PBEsol predicts that arsenic at the oxygen position in zircon-type ZrSiO4 (1/32 substitution) has a net spin moment of the cell of 1 μB and a largest spin moment on one atom of 0.307 μB.